Calculated properties

We ran DFT (PBEsol) on trigonal In2AuSn2 (No. 156) and found that its density of states N(E) averaged over approximately EF ± 0.2 eV is 0.419 states/eV per atom, its intraband plasma frequency ωp (isotropic average) is 6.970 eV, its in-plane Drude plasma frequency is 6.995 eV, its Drude plasma energy ħω_p along the c axis is 6.920 eV, its bulk resistivity × MFP, directional mean is 11.08 10⁻¹⁶ Ω m² and its basal-plane ρλ is 11.22 10⁻¹⁶ Ω m².